monoclinic ZrO2 in P21/c, Sb on Zr's site, charge -1, atom: Sb with 7 O at 2.04 to 2.60 Å, part of the defect / r²SCAN / ground-state partial charge on antimony from Bader analysis: 2.07 e
cubic Nb in Im-3m, cubic, Sb_Nb at the unstable stacking fault along the 1/2[1-11] slip path on (110) / r²SCAN / Bader charge on Sb at the site closest to the fault plane: -1.08 e / nearest-neighbor distance of Sb on the site nearest the fault plane: 2.863 angstrom / Bader charge of Sb far from the fault: -1.08 e / shortest interatomic distance to Sb at a site far from the fault: 2.928 angstrom / relaxation volume far from the fault: 2.5 Å3